Computed values

crystal  symmetry  system  theory  remark  result
Mg3MoO6  R3, rhombohedral  at a temperature of 300 K  r²SCAN  -  κ_lat (a axis) 6.7 W/m-K; b-axis lattice thermal conductivity 6.7 W/m-K; κL along c 6.1 W/m-K
Na2HgO2  I4/mmm, tetragonal  at a temperature of 600 K  r²SCAN  -  κ_lat (a axis) 2.3 W/m-K; b-axis lattice thermal conductivity 2.3 W/m-K; κL along c 3.7 W/m-K
SrCo3(PO4)3  Imma, orthorhombic  at a temperature of 600 K  r2SCAN+U  -  κ_lat (a axis) 2.1 W/m-K; b-axis lattice thermal conductivity 2.1 W/m-K; κL along c 2.7 W/m-K
Ag2InAlTe4  I-4, tetragonal  at a temperature of 300 K  r2SCAN+rVV10  -  κ_lat 1.4 W/m-K; lattice thermal conductivity κl in the absence of isotopic disorder 1.4 W/m-K; lattice contribution to the thermal conductivity with 100 nm grains 0.82 W/m-K; phonon thermal diffusivity Dph 1.2 mm²/s; volumetric specific heat at constant volume 1.25 MJ/(m³ K); Cv-weighted anharmonic phonon linewidth as % of frequency 3.8
MnV4Se8  F-43m, cubic  at a temperature of 600 K  r²SCAN  -  κ_lat 3.4 W/m-K; lattice thermal conductivity κl in the absence of isotopic disorder 3.4 W/m-K; lattice contribution to the thermal conductivity with 100 nm grains 2.1 W/m-K; phonon thermal diffusivity Dph 1.8 mm²/s; volumetric specific heat at constant volume 1.92 MJ/(m³ K); Cv-weighted anharmonic phonon linewidth as % of frequency 2.4
TmCrTeO6  P-31c  at 600 K  r2SCAN+U  -  κ_lat 6.2 W/m-K; lattice thermal conductivity κl in the absence of isotopic disorder 6.2 W/m-K; lattice contribution to the thermal conductivity with 100 nm grains 4.5 W/m-K; phonon thermal diffusivity Dph 1.9 mm²/s; volumetric specific heat at constant volume 3.17 MJ/(m³ K); Cv-weighted anharmonic phonon linewidth as % of frequency 1.7
Pb2As3O6Br  P2_1/m, monoclinic  at a temperature of 300 K  r²SCAN  -  κ_lat 0.76 W/m-K; lattice thermal conductivity κl in the absence of isotopic disorder 0.76 W/m-K; lattice contribution to the thermal conductivity with 100 nm grains 0.73 W/m-K; phonon thermal diffusivity Dph 0.43 mm²/s; volumetric specific heat at constant volume 1.78 MJ/(m³ K); Cv-weighted anharmonic phonon linewidth as % of frequency 6.4
CaFeF4  C2/c, monoclinic  at a temperature of 300 K  r2SCAN+U  -  κ_lat 2.9 W/m-K; lattice thermal conductivity κl in the absence of isotopic disorder 2.9 W/m-K; lattice contribution to the thermal conductivity with 100 nm grains 2.5 W/m-K; phonon thermal diffusivity Dph 1.0 mm²/s; volumetric specific heat at constant volume 2.81 MJ/(m³ K); Cv-weighted anharmonic phonon linewidth as % of frequency 4.6
LaCoSeO6  P312, trigonal  at a temperature of 300 K  r2SCAN+U  -  κ_lat 10 W/m-K; lattice thermal conductivity κl in the absence of isotopic disorder 10 W/m-K; lattice contribution to the thermal conductivity with 100 nm grains 7.1 W/m-K; phonon thermal diffusivity Dph 4.1 mm²/s; volumetric specific heat at constant volume 2.45 MJ/(m³ K); Cv-weighted anharmonic phonon linewidth as % of frequency 0.87
LaS2  Pnma  at 300 K  r²SCAN  -  κ_lat 2.9 W/m-K; lattice thermal conductivity κl in the absence of isotopic disorder 2.9 W/m-K; lattice contribution to the thermal conductivity with 100 nm grains 2.1 W/m-K; phonon thermal diffusivity Dph 1.7 mm²/s; volumetric specific heat at constant volume 1.64 MJ/(m³ K); Cv-weighted anharmonic phonon linewidth as % of frequency 1.7
Co2AlSi2  P-3m1, trigonal  at a temperature of 600 K  r²SCAN  metallic, and in good metals electrons carry most of the heat; by r2SCAN, their part is 87 W/(m K) at 300 K; the lattice part leaves out scattering by electrons, so may be too high  κ_lat 6.8 W/m-K; lattice thermal conductivity κl in the absence of isotopic disorder 6.8 W/m-K; lattice contribution to the thermal conductivity with 100 nm grains 5.4 W/m-K; phonon thermal diffusivity Dph 2.1 mm²/s; volumetric specific heat at constant volume 3.30 MJ/(m³ K); Cv-weighted anharmonic phonon linewidth as % of frequency 2.4
Cu2HgSnTe2S2  Fmm2  at 300 K  r2SCAN+rVV10  -  κ_lat 1.0 W/m-K; lattice thermal conductivity κl in the absence of isotopic disorder 1.0 W/m-K; lattice contribution to the thermal conductivity with 100 nm grains 0.76 W/m-K; phonon thermal diffusivity Dph 0.66 mm²/s; volumetric specific heat at constant volume 1.56 MJ/(m³ K); Cv-weighted anharmonic phonon linewidth as % of frequency 4.6